* intermetallic ZrFe2 (space group I4_1/amd, no. 141), titanium replacing zirconium, -1.5% (001) epitaxial strain, dopant fraction 1/8: PET-OMat-S (machine-learned potential) substitution energy E_sub -0.1 eV